Crystal  Case  Functional  Remark  Result
hydroxylated monoclinic HfO2(-111), with 2.3 terminal OH and 2.3 bridging OH per nm²  surface O atom (bonded to 3 Hf; 3.2 Å below the surface's top heavy atom; one of 3 alike)  PBEsol ΔSCF on r2SCAN+rVV10 geometries  its lab check passed, but had no case like this  oxygen 1s ionisation energy referred to the vacuum level and calibrated against one measured line 535.33 eV; ΔE_B(O 1s) relative to the substrate line -0.02 eV
amorphous Al2O3 surface at a coverage of 7.2 OH per nm²  O atom (in CH3O3S; bonded to S; accepting an H bond from O; one of 2 alike) of reacted MeSO3H (split into CH3O3S (on Al) and H (on O)), adsorbed at a surface density of 0.90 × 10¹⁴ per cm²  HSE06 ΔSCF on r2SCAN+rVV10 geometries  its lab check passed, but had no case like this; one small patch, and a learned potential made the glass; the surface is metastable, as it has a lower form; other products may be lower  O 1s binding energy (referenced to the vacuum level of the adsorbate-free surface, calibrated to one measured line) 537.40 eV; ΔE_B(O 1s) relative to the substrate line 1.41 eV
(101)-oriented α-cristobalite SiO2 with a single-silanol surface concentration of 4.9 × 10¹⁴ cm⁻²  surface O atom (bonded to 2 Si, and to Y of the adsorbate; 1.7 Å below the adsorbate-free surface's top heavy atom) beside the adsorbed product of the step Y-O-H* + HfCl4 → Y-O-HfCl3* + HCl (earlier: YCp3 binds at O-H and loses Cp as CpH, then H2O replaces the grafted group's Cp with OH, releasing CpH (twice)), adsorbed at a surface density of 0.61 × 10¹⁴ per cm²  r2SCAN ΔSCF on r2SCAN+rVV10 geometries  its lab check passed, but had no case like this; one OH had gained or lost an atom beforehand, which the equation doesn't show; the product may have lower forms  O 1s binding energy (referenced to the vacuum level of the adsorbate-free surface, calibrated to one measured line) 538.55 eV; ΔE_B(O 1s) relative to the substrate line 0.58 eV; initial-state contribution to the O 1s core-level shift relative to the substrate peak 0.76 eV; O 1s core-level shift from the substrate line (final-state part only) -0.18 eV